r2SCAN with HSE06 band edges run on ScAl7N8 in Cm, monoclinic, Pb_Al center, ordered alloy, Wyckoff position 2a, coordinated by 4 N at an average distance of 1.91 Å (remark: spin-orbit coupling matters here, and is left out; the host's gap may be too narrow; this method missed its lab check) finished: charge-state transition level (0/+1) referenced to the VBM = 3.06 eV, charge-state transition level (0/+1) under the CBM = 2.28 eV, charge-state transition level (-1/0) referenced to the VBM = 3.42 eV, charge-state transition level (-1/0) under the CBM = 1.93 eV
r2SCAN with HSE06 band edges + a polaron self-interaction correction run on HfSiO4 in I41/amd, tetragonal, Er_Hf center (remark: the host's gap may be too narrow; this method missed its lab check; 4f levels left out) finished: charge-state transition level (-1/0) referenced to the VBM = 0.88 eV, charge-state transition level (-1/0) under the CBM = 6.36 eV
HISS run on rutile SnO2, Os_Sn center, μ_tot(q = +2) = 0 μB, μ_tot(q = +1) = 1 μB, q = +1 in a metastable atomic configuration (remark: a lower electronic state was found; this method missed its lab check) finished: charge-state transition level (+1/+2) referenced to the VBM = 1.44 eV, charge-state transition level (+1/+2) under the CBM = 2.61 eV
DD-r2SCAN run on monoclinic ZrO2 in P21/c, monoclinic, Y_Zr–V_O center, energetically preferred configuration in each charge state (remark: not checked against measurements) finished: charge-state transition level (-1/0) referenced to the VBM = 4.94 eV, pressure coefficient of the (0/-1) transition level relative to the valence band maximum = 7 meV/GPa, pressure coefficient of the energy separation from the (0/-1) level up to the CBM = -5 meV/GPa
DFT-HSE06 run on galena (PbS) in Fm-3m, cubic, O_i center (remark: a lower state may be missing; spin-orbit coupling matters here, and is left out; this method missed its lab check) finished: charge-state transition level (-2/0) referenced to the VBM = 0.34 eV, charge-state transition level (-2/0) under the CBM = 0.47 eV
r2SCAN with HSE06 band edges run on Si2CN4 in Aea2, orthorhombic, Cd_C center (remark: an unsure finite-size correction; the host's gap may be too narrow) finished: charge-state transition level (+2/+3) referenced to the VBM = 1.05 eV, charge-state transition level (+2/+3) under the CBM = 4.72 eV
DFT-HSE06 run on cubic La2O3 in Ia-3, Sb on La's site, on the 8a site with 6 O neighbours at a mean 2.45 Å (remark: r2SCAN misplaces the host's 4f levels; the host's gap may be too narrow) finished: charge-state transition level (0/+2) referenced to the VBM = 2.70 eV, charge-state transition level (0/+2) under the CBM = 2.24 eV, charge-state transition level (-2/0) referenced to the VBM = 3.94 eV, charge-state transition level (-2/0) under the CBM = 1.00 eV
HSE06 on r2SCAN geometries run on an extra Rh atom in amorphous ZnSnO3, mean over cells' lowest sites (remark: not checked against measurements; a learned potential made the glass; charge or spin leaves the guest in some cells; an electronic state is unsure; a charge between them is left out, as it didn't stay on the guest) finished: charge-state transition level (-1/+3) referenced to the VBM = 2.40 eV
HISS run on MgO in Fm-3m, cubic, Rh_Mg center, total magnetic moment 1 μB for q = 0 and 2 μB for q = -1 (remark: this method missed its lab check) finished: charge-state transition level (-1/0) referenced to the VBM = 5.05 eV, charge-state transition level (-1/0) under the CBM = 2.76 eV
DD-r2SCAN run on wurtzite AlN, Li_Al–Si_Al center, energetically preferred configuration in each charge state (remark: the spin is unsure; not checked against measurements) finished: charge-state transition level (0/+1) referenced to the VBM = 1.18 eV, pressure coefficient of the (+1/0) transition level relative to the valence band maximum = -8 meV/GPa, pressure coefficient of the energy separation from the (+1/0) level up to the CBM = 52 meV/GPa
DD-r2SCAN run on polar orthorhombic HfO2 in Pca21, orthorhombic, C_O–Y_Hf center, energetically preferred configuration in each charge state (remark: its two charges lie on unlike sites or axes; not checked against measurements) finished: charge-state transition level (-1/0) referenced to the VBM = 3.82 eV, pressure coefficient of the (0/-1) transition level relative to the valence band maximum = 8 meV/GPa, pressure coefficient of the energy separation from the (0/-1) level up to the CBM = 3 meV/GPa
DD-RSH-CAM run on orthorhombic Sb2Se3 in Pnma, interstitial P (remark: a lower state may be missing; this method missed its lab check) finished: charge-state transition level (+1/+3) referenced to the VBM = 0.74 eV, charge-state transition level (+1/+3) under the CBM = 0.64 eV, charge-state transition level (-1/+1) referenced to the VBM = 0.74 eV, charge-state transition level (-1/+1) under the CBM = 0.63 eV